Computed values

orthorhombic V2OCl4 [Pmmn] was studied in r2SCAN+U+rVV10, where its calculated band gap equals 1.44 eV. Within r²SCAN, the (10-1) surface of monoclinic Ga2Be4Ge3SiN10 [C2] is found to have an ionization energy of 5.99 eV. Within r2SCAN+rVV10, MgSnSe [Cm] is found to have a volume of 28.9 Å³ per atom. Within r2SCAN+rVV10, monoclinic hafnium oxynitrate (HfO(NO3)2) [P21] is found to have a volume of 13.6 Å³ per atom.